Simulation summary

MS-B86bl run on monoclinic Co3RbO6 (#12) (remark: doubtful: it includes the strain energy of another functional's geometry) finished: formation energy per atom = -1.19 eV per atom
vdW-DF2 run on rhombohedral In4HgAs4Se (#160), shear strain of +0.75% between the [0001] and [1-100] directions finished: strain-induced change in total energy = 0.086 meV atom⁻¹, stress in shear = 0.114 GPa
SevenNet-l3i5 (machine-learned potential) run on monoclinic Ni3Co4Ag (#12) finished: Voigt–Reuss–Hill shear modulus = 74.68 GPa, VRH Young's modulus = 198.5 GPa, ν_VRH = 0.329, polycrystalline longitudinal sound velocity = 5.658 km/s, transverse sound velocity v_t of the polycrystalline aggregate = 2.857 km/s, Debye temperature from elastic constants = 419.0 K
DFT-r2SCAN run on orthorhombic Ti5LuHfSc (#38) finished: formation energy per atom = 0.08 eV per atom
DFT-r2SCAN run on BaPdPt2O6 (Cmmm) finished: average nearest-neighbor distance = 2.083 Å, lattice parameter a = 7.466 Å, length of lattice vector b = 10.68 Å, c-axis lattice parameter = 3.251 Å, average distance from the Ba site to its 8 nearest neighbors = 2.614 Å
vdW-DF2 run on cubic TlAgRb2F6 (#225) finished: computed bandgap = 0.42 eV
MACE-MPA-0 (machine-learned potential) run on orthorhombic Ag2Ba (#74), lattice parameters set to BaZn2 values finished: Voigt–Reuss–Hill shear modulus = 17.72 GPa, VRH Young's modulus = 47.06 GPa, ν_VRH = 0.328, polycrystalline longitudinal sound velocity = 3.079 km/s, transverse sound velocity v_t of the polycrystalline aggregate = 1.556 km/s, Debye temperature from elastic constants = 173.8 K
AK13 run on MgGeAs2 (I-42d) finished: harmonic mean of the directional hole effective masses = 0.310 m_e
MACE-MPA-0 (machine-learned potential) run on tetragonal AuRhMn2Sb2 (#115) (remark: without LO-TO splitting) finished: highest phonon wavenumber at q = 0 (without LO–TO splitting) = 186 cm⁻¹
r2SCAN+rVV10 run on TiNbPt14 (P-1) (remark: doubtful: it includes the strain energy of another functional's geometry) finished: formation energy per atom = -0.45 eV per atom
optB86b-vdW run on AlNb2C MAX phase finished: N(E) within ~0.2 eV of E_F = 0.404 states/eV per atom
AM05 run on tetragonal Rb2SBr4 (#139) finished: formation energy per atom = -1.03 eV per atom
LDA (VWN) run on Zr5Cu2Al (I4/mmm) finished: N(E) within ~0.2 eV of E_F = 0.805 states/eV per atom
TM run on C2H4O2SSe (Pc) finished: m_e* = 1.02 m_e
CAM-B3LYP run on Pb3SnSe3Te (Amm2), -1% biaxial strain in the (001) plane (remark: doubtful: the run may have ended in a false, metastable or unconverged electronic or spin state) finished: computed smallest valence-to-conduction band gap at the same k-point = 0.693 eV
PET-OMat-S (machine-learned potential) run on Zn6STe5 (P3m1) finished: B_0 = 45 GPa